BiAsSe2Te (R3m) by PET-MAD-S 1.6+D3(BJ) (machine-learned potential) => elastic constant C44 22.40 GPa, Poisson's ratio (Hill average) 0.261
NbSiC2 (P6_3mc, hexagonal) by PET-OMAD-S (machine-learned potential) => elastic constant C44 47.49 GPa